{"compound": "α-cristobalite SiO2 (101) with silanol number αOH = 4.9 nm⁻² (single silanols)", "system": "C atom (in C8H19MoN2O; bonded to 3 H and C; one of 6 alike) of the adsorbed product of the step O-Mo(NtBu)2(NMe2)* + H2O → O-Mo(NtBu)2(OH)* + HNMe2 (earlier: Mo(NtBu)2(NMe2)2 binds at O-H and loses NMe2 as HNMe2), areal coverage of 0.61 per square nanometer", "method": "HSE06 ΔSCF on r²SCAN+rVV10 geometries", "remark": "not checked against measurements; the product may have lower forms", "core-level C 1s binding-energy shift (relative to C bonded to 3 H and C in gaseous Mo(NtBu)2(NMe2)2) [eV]": 0.25}
{"compound": "gaseous Ni(PF3)", "system": "name: (trifluorophosphine)nickel", "method": "binary-encounter-Bethe (BEB) theory on Hartree-Fock orbitals with an ωB97M-V threshold", "remark": "not checked against measurements; its ionization threshold is unsure; Hartree-Fock's electronic state may differ from DFT's", "total electron-impact ionization cross section at 8 eV [Å²]": 0.0217, "total electron-impact ionization cross section at 10 eV [Å²]": 0.170, "total electron-impact ionization cross section at 12 eV [Å²]": 0.522, "total electron-impact ionization cross section at 15 eV [Å²]": 1.09, "total electron-impact ionization cross section at 20 eV [Å²]": 2.12, "total electron-impact ionization cross section at 30 eV [Å²]": 4.54}